formula & space group & case & experiment & functional & remark & result \\
\hline
monoclinic AlBCoCrSe$_{6}$ & C2/m & - & - & r²SCAN+rVV10 & - & volume 19.0 Å³/atom \\
LBO (B$_{3}$LiO$_{5}$) & Pna2$_{1}$ & - & formation enthalpy -2335.9 kJ/mol (orthorhombic, 298 K) & r2SCAN & - & formation energy -2.59 eV/atom \\
AgHg6AlTe8 & P-42m & (101) surface & - & r²SCAN+rVV10 & - & surface energy 0.36 J/m2 \\
tetragonal MnZn$_{2}$(103) surface & I4/mmm & - & - & r2SCAN & - & work function 4.44 eV \\
ZrTa5C2 & P4/mmm & - & - & r2SCAN & - & volume 15.7 Å³/atom \\
orthorhombic CaNi$_{3}$Se$_{4}$ & Pmma & - & - & r2SCAN & - & magnetic moment 0.00 μB/atom \\
trigonal H$_{3}$IrSc & P$\bar{3}$m1 & - & - & r2SCAN & - & mass that the first step gives off as H2 1.26 % \\
tetragonal FMn & P$\bar{4}$m2 & - & - & r²SCAN+U+rVV10 & - & density 3.83 g/cm³; energy above competing phases 703 meV/atom; states at Fermi level 0.21 per eV per atom \\
rhombohedral As$_{2}$Ge$_{6}$Te$_{9}$ & R3m & - & - & vdW-DF-cx & - & formation energy 0.09 eV/atom \\
rhombohedral As$_{2}$Ni$_{3}$O$_{8}$ & R$\bar{3}$m & - & - & r²SCAN+U & the crystal is unstable & energy to give off O2 3.12 eV per molecule \\
Li2Tl2SiTe4 & Ibam & - & - & r²SCAN+rVV10 & - & formation energy -0.55 eV/atom \\
orthorhombic AlB$_{2}$Ir$_{5}$Sc$_{2}$ & Pmmm & - & - & r2SCAN & - & shear modulus 77 GPa; Young's modulus 208 GPa \\